GAM gives a PdAg₂(100) slab [Pnma] (slab thickness = 11.5 Å) a density of electronic states g(E) within roughly 0.2 eV on either side of the Fermi level of 0.284 states/eV per atom.

v2-sregTM predicts that a TiAl3-type VPd₃(100) slab (slab thickness = 3.8 Å) (remark: not the ground state) has a density of electronic states g(E) within roughly 0.2 eV on either side of the Fermi level of 1.149 states/eV per atom, a spin polarisation in the vicinity of the Fermi level of 31.55 % and a largest on-site spin moment of 1.400 Bohr magnetons.

r2SCAN+SOC gives Zr₃Se₄ [C2/m] a density of electronic states g(E) within roughly 0.2 eV on either side of the Fermi level of 0.533 states/eV per atom.

HSE06 gives a V₅Co(010) slab [Cmmm] (slab thickness = 12.2 Å) a density of electronic states g(E) within roughly 0.2 eV on either side of the Fermi level of 0.735 states/eV per atom.